Simulation summary

AlInPBr (Pm), 4 + 4 superlattice | DFT (PBEsol) | average bond length from In to its 4 closest atoms: 2.734 Å | average bond length from Al to its 4 closest atoms: 2.536 Å